crystal	symmetry	functional	result
rhombohedral CdIn4P4Se	No. 160	HSE06	formation enthalpy -0.4 eV per atom
hexagonal intermetallic LiSrCd4	No. 187	r²SCAN	calculated E_gap 0.0 eV